Calculated properties

Crystal	System	Theory	Remark	NQCC C_Q for ¹⁷O [MHz]
amorphous InGaZnO4 generated with a cooling rate of 270 K/ps	O atom (bonded to 1 In, 1 Ga and 2 Zn; 2.82 Å from the defect) at an O vacancy holding two H (charge +2; as one H on metal and a hydroxyl; the missing O was bonded to 2 In and 2 Zn; nearest metals Zn at 1.7 Å, Zn at 1.9 Å, In at 2.9 Å, In at 3.4 Å and Ga at 3.5 Å)	LAK on r2SCAN geometries	such values missed their lab check; a learned potential made the glass; includes a lasting rearrangement of the glass	1.16